{"compound": "Pb3CdSnTe5", "space_group": "R3m", "system": "+0.8% biaxial strain in the (0001) plane", "method": "r2SCAN meta-GGA", "(0001) out-of-plane strain [%]": -0.829}
{"compound": "Ti₄CrN₄", "space_group": "I4/m, #87", "system": "biaxially strained by +2.4% in the (001) plane", "method": "r2SCAN meta-GGA", "calculated bandgap [eV]": 0.00}
{"compound": "NbVPd₁₀", "space_group": "C2/m, #12", "method": "r2SCAN meta-GGA", "V/N [Å^3/atom]": 15.0}
{"compound": "ordered BaAg₂SnSe₀.₅S₂.₅Te", "space_group": "P1, #1", "method": "WC", "remark": "doubtful: it includes the strain energy of another functional's geometry", "heat of formation [eV per atom]": -0.68}